formula & symmetry & functional & result \\
\hline
Ti$_{3}$Ir$_{2}$NiZnAl$_{2}$ & Amm2 & MACE-MPA-0 (machine-learned potential) & bulk modulus 138 GPa \\
RbNaCdSe$_{2}$ & I$\bar{4}$m2 & DFT (LDA) & mean electron mass 0.15 m_e \\